Crystal & Symmetry & Functional & Result \\
\hline
ZrRhPtAu & Pmmm & r2SCAN & C44 113 GPa; C55 120 GPa; C66 118 GPa \\
N$_{2}$TeS$_{2}$ & C2/m & r2SCAN+rVV10 & C46 2.4 GPa \\
Zn$_{2}$Mn$_{3}$O$_{8}$ & P6$_{3}$mc & r2SCAN+U & C11 343 GPa; C12 129 GPa; C13 106 GPa; C33 208 GPa; C44 43.1 GPa \\
Mg$_{3}$PN & P4/mbm & r2SCAN & C11 203 GPa; C12 35.1 GPa; C13 52.2 GPa; C33 207 GPa; C44 92.9 GPa; C66 71.5 GPa \\